1. CsNbO2F2 (Pc): PBEsol maximum longitudinal piezoelectric constant e33 4.19 C/m2, largest d33 over all crystal orientations 133.2 pC/N, maximum piezoelectric voltage constant g33 161.4 mV m/N, maximum shear-mode piezoelectric charge coefficient 294.2 pC/N, hydrostatic piezoelectric charge coefficient 21.5 pC/N, highest piezoelectric coupling k² for thickness-longitudinal vibration 48.6 %
2. O4 Si1 Zr1 (Cmcm): HSE06 calculated band gap Eg 4.53 eV [measured: O4 Si1 Zr1 (amorphous): band gap 6.0 eV]
3. K1 Na1 Sb2 Se4 (P2/c), (101) face: r2SCAN+rVV10 (remark: perhaps lowered by a distortion) surface formation energy 0.32 J/m^2
4. Mo1 Tc1 (Pm3̄m): r2SCAN ΔHf 0.07 eV atom⁻¹
5. Al1 B6 Cr6 Si2 (Cmmm), spin-orbit: if heavy: phonons alone in r2SCAN, at 300 K ρph(300 K) from r2SCAN with any SOC correction 16.31 micro-ohm cm, electronic mean free path ℓ at T = 300 K from r²SCAN, with any spin–orbit coupling correction included 13.1 nm
6. LiMg2NTe (P4/mmm): r2SCAN volume per atom 15.9 A^3/atom
7. Al2 Bi2 K1 Na1 Sb6 (Pmn2₁), temperature: 300: Boltzmann equation in r2SCAN+rVV10 orientation-averaged phonon thermal conductivity at 300 K from r²SCAN Boltzmann transport calculations 0.89 W/(m·K), lowest directional κL at 300 K (r2SCAN, phonon BTE) 0.46 W/(m·K), κL,max/κL,min at 300 K (r2SCAN, BTE) 3.74, average relative linewidth ⟨Γ/ω⟩ at 300 K from the r2SCAN phonon Boltzmann equation 2.69 %, coherence fraction κC/(κP + κC) at 300 K from r2SCAN BTE calculations 9.46 %
8. Cu2CdGeTe3S (Cm): r2SCAN+rVV10 B0 59 GPa
9. matlockite-type BiOI, wavelength: 430, thickness: 400, diameter: 20, bias: 0.8, gap: HSE06, bands: semilocal: AMSET (on r2SCAN's bands) electron mobility in the photodiode 31.1 cm2/V·s, hole mobility in the photodiode 6.7 cm2/V·s
10. Al1 Ga2 P3 (Pmma): HSE06 calculated band gap Eg 1.14 eV
11. At6 Li3 Lu1 (C2/m): HSE06 HSE06 frequency of the strongest IR mode 132 cm^-1, IR intensity of the strongest mode (HSE06) 790 km/mol per formula unit, HSE06 total integrated infrared absorption intensity per unit volume 6.93 km/mol per Å³, HSE06 intensity of the strongest IR band as a share of the total IR intensity 31 %, highest zone-centre vibrational wavenumber from HSE06, excluding the LO shift 239 cm^-1
12. Zr6WRe2 (Cmcm): revTPSS ΔHf -0.04 eV atom⁻¹
13. As2 Cd1 P2 Zn1 (C222₁), temperature: 600, bands: hse06, carriers: electrons, doping: 19: phonons at Γ and the response to a field (r2SCAN) AMSET input static dielectric constant ε0 16.1, effective polar phonon frequency in energy units 18 meV
14. B4 Os3 Rh1 Sr1 (I4̄), (001) face: r2SCAN vacuum work function 3.12 eV
15. Cs3 Hf2 K1 O6 (Pmc2₁): r2SCAN ΔHf -2.69 eV atom⁻¹
16. In7Te (Fm-3m): r2SCAN volume per atom 28.0 A^3/atom
17. As1 Cs1 K1 (R3̄m): r2SCAN shear modulus G 7 GPa, elastic modulus (E) 18 GPa
18. WSi2 (P63/mmc): rev-vdW-DF2 mass density 8.47 g/cc, signed distance to the hull of all other phases (positive above) 378 meV atom⁻¹, total DOS at the Fermi energy 0.16 per eV per atom [measured: WSi2 (I4/mmm): density 9.8 g/cm³]
19. NiMn2Se4 (Fd-3m): r2SCAN volume per atom 20.0 A^3/atom
20. Ta5W2Mo2B2 (Cmmm): r2SCAN mass density 15.29 g/cc, signed distance to the hull of all other phases (positive above) 30 meV atom⁻¹, E_coh 7.62 eV atom⁻¹, total DOS at the Fermi energy 0.44 per eV per atom
21. Cu7 Na14 O28 Sn2 Ti5 (P2/m): r2SCAN+U (remark: the magnetic order is undecided) magnetization M 0.12 μ_B/atom
22. Gd1 Lu3 O6 (Pm), (201̄) face: r2SCAN surface formation energy 0.97 J/m^2
23. In2 Pt3 Sb1 (C2/c): r2SCAN, intrinsic part, bands filled at 300 K r2SCAN spin Hall conductivity with spin polarization parallel to the spin current 249 ħ/e S/cm, r2SCAN SHC 295 ħ/e S/cm
24. ZnInF3 (P63/mmc): TASK calculated Eg^dir − Eg (TASK) 0.00 eV